Simulation summary

## Cd$_{5}$SeS$_{4}$ [I$\bar{4}$, #82], temperature: 300
Boltzmann equation in r2SCAN+rVV10 results
isotropic average of the lattice thermal conductivity tensor at 300 K (Boltzmann transport, r2SCAN meta-GGA): 7.85 W m-1 K-1
smallest eigenvalue of the κ$_{L}$ tensor at 300 K (r2SCAN-BTE): 6.85 W m-1 K-1
highest-to-lowest directional ratio of lattice thermal conductivity κ$_{l}$ at 300 K obtained by solving the BTE with r2SCAN force constants: 1.22
r2SCAN Boltzmann-equation mean phonon linewidth relative to frequency at 300 K: 1.43 %
off-diagonal share of the lattice thermal conductivity at 300 K from r2SCAN Boltzmann transport: 1.70 %

## Ag$_{2}$HgGeSeS$_{3}$ [Cm, #8]
DFT (r2SCAN) results
magnetization M: 0.00 Bohr magnetons per atom

## RbLiSe [P4/nmm, #129]
Boltzmann equation in r2SCAN+rVV10 results
off-diagonal share of the lattice thermal conductivity at 300 K from r2SCAN Boltzmann transport: 3.59 %
highest-to-lowest directional ratio of lattice thermal conductivity κ$_{l}$ at 300 K obtained by solving the BTE with r2SCAN force constants: 1.92
smallest eigenvalue of the κ$_{L}$ tensor at 300 K (r2SCAN-BTE): 1.44 W m-1 K-1
r2SCAN Boltzmann-equation mean phonon linewidth relative to frequency at 300 K: 2.64 %
mean phonon thermal conductivity κ$_{ph}$ at 300 K calculated using r2SCAN with van der Waals corrections: 2.3 W m-1 K-1

## Sm$_{2}$PdAs$_{2}$ [P6$_{3}$/mmc, #194]
DFT (r2SCAN) results
mass density: 7.99 g cm⁻³
energy relative to competing phases: 5 meV per atom
density of states at the Fermi level: 0.24 per eV per atom

## BaCaSn [Pnma, #62], temperature: 300, mass of: Ca, mass: 128.0
Boltzmann equation in r2SCAN, with Ca's mass set to 128 results
share of κ$_{lat}$ due to interband phonon tunnelling at 300 K (r2SCAN, Boltzmann equation, mass substitution on one element): 7.00 %
four-phonon contribution to the total scattering rate of heat-carrying phonons at 300 K with one element's mass modified (BTE, r2SCAN): 9.0 %
phonon MFP at 50% κ$_{L}$ accumulation at 300 K from the r2SCAN BTE with the atomic mass of one element modified: 19.4 nm
κ$_{L}$ along a at 300 K (BTE, r2SCAN, one element's mass modified): 1.37 W m-1 K-1
κ$_{L}$ along b at 300 K (r2SCAN, phonon BTE, modified mass for one element): 1.71 W m-1 K-1
r²SCAN Boltzmann transport lattice thermal conductivity κ$_{lat}$ along c at 300 K with an artificial mass for one element: 1.44 W m-1 K-1

## Ni$_{2}$PtGa [P4/mmm, #123], (110) surface
DFT (r2SCAN) results
surface energy σ: 1.84 J m-2

## Bi$_{4}$Sb$_{3}$Te [Pm, #6]
r2SCAN+rVV10 results
Drude plasma frequency for E ∥ a: 4.29 eV
ω$_{p}$,b: 4.74 eV
c-axis plasma frequency: 5.96 eV
maximum plasma frequency over all directions: 6.05 eV

## Sr$_{2}$RuNbO$_{6}$ [P2$_{1}$/c, #14], wavelength: 633, thickness: 10
DFT (r2SCAN) results
CIELAB red–green component: 12
colour coordinate b*: 4
chroma C*: 13
solar absorptance α$_{s}$ (flat surface): 75 %
visible light transmittance of a film 10 nm thick: 57 %
hyperbolic window width ΔE: 0.00 eV

## NiP$_{2}$O$_{6}$ [C2/c, #15], (001) surface
r2SCAN+U results
surface energy σ: 0.85 J m-2

## KTeF$_{5}$ [Pbcm, #57]
hybrid DFT (HSE06) results
theoretical E$_{g}$^dir: 7.02 eV
theoretical band-gap energy (incl. SOC): 6.79 eV

## B2 AgF, (221) surface
DFT (r2SCAN) results
surface energy σ: 0.48 J m-2

## monoclinic ZnWO$_{4}$
r2SCAN+U results
enthalpy of formation: -2.09 eV atom⁻¹
lab value: formation enthalpy = -293 kcal/mol, or -2.12 eV/atom (298 K)